Computed values

TaCu2Ga (space group Fm-3m) by PET-OMAD-S (machine-learned potential) (remark: without LO-TO splitting) -> top zone-centre optical mode 187 cm^-1
W2NbC3 (space group P-6m2) by r²SCAN -> compression modulus 355 GPa
V3HfCN3 (space group P4mm) by GFN1-xTB (tight binding) -> wavenumber of the lowest-lying optical phonon at the Brillouin zone centre (negative if imaginary) 69.37 cm^-1
KMgH3 (space group Pm-3m) by PBEsol -> polycrystalline shear modulus in the Voigt-Reuss-Hill approximation 33.76 GPa, Young's modulus (Voigt–Reuss–Hill average) 77.71 GPa, second-order elastic constant C11 73.18 GPa, second-order elastic constant C12 19.07 GPa, second-order elastic constant C44 39.15 GPa